Calculated properties

RPBE-D3//r²SCAN+rVV10 predicts that EtSH adsorbed on bare tetragonal SrTiO3(001), TiO2-ended (coverage 0.83 per nm², intact) (remark: not checked against measurements; the real surface's reconstruction is left out) has an adsorbate binding energy Eb (more negative = stronger binding) of -0.96 eV.

r²SCAN predicts that an O vacancy with added H near the interface of orthorhombic Hf0.5Zr0.5O2(100) on amorphous Al2O3 (0.0 Å into the amorphous Al2O3 from interface 1) (remark: one site in one model; the passivant doesn't stay bonded at the defect; its depth differs with its charge; this method missed its lab check) has an O–H interatomic distance, q = +3 of 0.989 angstrom, an O-H stretch harmonic vibrational frequency in the +3 charge state of 3188 cm^-1, a fundamental O-H stretch frequency (anharmonic), charge state +3 of 2833 cm^-1, a harmonic O–²H stretching frequency, charge state +3 of 2321 cm^-1 and an anharmonic fundamental O–²H stretch wavenumber, charge state +3 of 2136 cm^-1.

LAK on r²SCAN geometries predicts that an O atom (bonded to 2 In and 1 Ga; 3.88 Å from the defect) at an O vacancy holding two H (charge +2; as one H on metal and a hydroxyl; the missing O was bonded to 1 In and 2 Ga; nearest metals Ga at 1.8 Å, Ga at 2.0 Å, In at 2.6 Å, In at 3.3 Å and In at 3.3 Å) in amorphous InGaO_x (In/Ga = 2/1) (remark: such values missed their lab check; a learned potential made the glass; includes a lasting rearrangement of the glass) has a C_Q(¹⁷O) of 5.49 MHz.

r²SCAN+rVV10//rev-vdW-DF2 predicts that the dissociation of adsorbed Si₃H₈ into adsorbed SiH₃SiH₂ and SiH₃ on Ni/Si-terminated NiSi(010) (lattice parameters b < a < c) (remark: not checked against measurements; an adsorbate has partly split; a pose with a barely broken bond is lower) has a surface reaction energy ΔE, each adsorbate in its own cell of -1.30 eV.

binary-encounter-Bethe (BEB) theory on G0W0 levels//ωB97X-D3(BJ) predicts that gaseous CH2=NH (name: methanimine) (remark: not checked against measurements) has a total electron-impact ionization cross section at 100 eV of 4.79 Å², a total electron-impact ionization cross section at 200 eV of 3.87 Å², a total electron-impact ionization cross section at 500 eV of 2.30 Å² and a total electron-impact ionization cross section at 1000 eV of 1.40 Å².

PBEsol ΔSCF on r²SCAN+rVV10 geometries predicts that a C atom (bonded to 3 H and N; one of 4 alike) of intact adsorbed Hf(NEtMe)4 on OH-terminated m-ZrO₂(1̄11) (4.5 bridging OH nm⁻²) (coverage 0.75 per nm²) (remark: its lab check passed, but had no case like this; at best metastable, as a reacted form is lower; a bond of the surface opens) has a C 1s BE (vs. E_vac of the adsorbate-free surface, one-point calibration to experiment) of 289.56 eV.

HSE06 on r²SCAN geometries gives a Zn atom (bonded to 4 O; 2.98 Å from the defect) at an O vacancy with one H 2.7 Å away (charge -1; as H on metal; the missing O was bonded to 1 In, 1 Ga and 1 Zn; the metals nearest to the vacant site are In at 1.3 Å, Ga at 1.6 Å, Zn at 2.7 Å, In at 3.1 Å and Ga at 3.4 Å) in amorphous phase of InGaZnO₄ (270 K/ps quench) (remark: such values missed their lab check; a learned potential made the glass; metals trap two of the electrons, and in HSE06 such forms are almost never as stable as charge +1) a ⁶⁷Zn quadrupolar coupling constant C_Q of -24.0 MHz.

HSE06 on r²SCAN geometries predicts that an O atom (bonded to 1 In and 2 Ga; 3.97 Å from the defect) at interstitial H (charge -1; as H on metal; nearest metals Ga at 1.6 Å, In at 2.5 Å, Ga at 2.7 Å, Ga at 2.8 Å and In at 3.5 Å) in amorphous InGaO_x (In/Ga = 1/2) (remark: such values missed their lab check; a learned potential made the glass; usually not the lowest form at this charge; includes a lasting rearrangement of the glass) has a C_Q(¹⁷O) of 3.12 MHz.

r²SCAN predicts that a complex of a sulfur substitutional on oxygen and a native gallium interstitial (S_O–Gaᵢ) in beta-gallium sesquioxide (space group C2/m, No. 12) (charge +3, on the Ga site with 4 O at 1.84 to 1.87 Å and the O site with 3 Ga at 1.84 to 1.94 Å) has a Q_Ga (Bader, single atom at r = 0.4 Å from the defect centre) of 1.95 e, a Q_O (Bader, single atom at r = 1.5 Å from the defect centre) of -1.29 e, a mean QTAIM charge q(O) of 2 atoms 2.0 Å from the centre of the defect of -1.32 e, a mean QTAIM charge q(O) of 2 atoms 2.1 Å from the centre of the defect of -1.30 e, a Q_O (Bader, single atom at r = 2.5 Å from the defect centre) of -1.31 e and a Q_Ga (Bader, single atom at r = 2.6 Å from the defect centre) of 1.88 e.

rev-vdW-DF2 predicts that Rh(MeCp) adsorbed on Rh(211) precovered with 5.6 O per nm² (1.07 nm² cell) (remark: the search may have missed a lower arrangement of the layer) has a minimum Rh(ads)-Rh(surf) bond distance of 2.60 angstrom, a longest intra-adsorbate Rh-C bond length of 2.24 angstrom and a longest C-C bond length in the adsorbate of 1.49 angstrom.

HSE06 gives an iron substitutional on silicon (Fe_Si) in beta-trisilicon tetranitride (in its lowest form at each charge) (remark: the spin is unsure; the supercell may bias an open shell's anisotropy; not checked against measurements) a formation energy relative to the unstrained crystal at -1.5% hydrostatic volume strain, defect charge 0 of 180 meV, a formation energy relative to the unstrained crystal at +1.5% hydrostatic volume strain, defect charge 0 of -180 meV, an E_form(ε_biax = -2%) − E_form(ε_biax = 0), (001) plane, q = 0 of 403 meV, an E_form(ε_biax = +2%) − E_form(ε_biax = 0), (001) plane, q = 0 of -468 meV, a formation energy at -1% strain under [100] uniaxial stress relative to the unstrained crystal, charge state 0, energetically most favourable orientation of 26 meV and a formation energy at +1% strain under [100] uniaxial stress relative to the unstrained crystal, charge state 0, energetically most favourable orientation of -94 meV.

CCSD(T)//ωB97X-D3(BJ) predicts that the gas-phase dissociative ionization e⁻ + BCl2(OtBu) → BCl2⁺ + OtBu + 2 e⁻ (remark: not checked against measurements) has a thermochemical threshold at 0 K of 13.22 eV.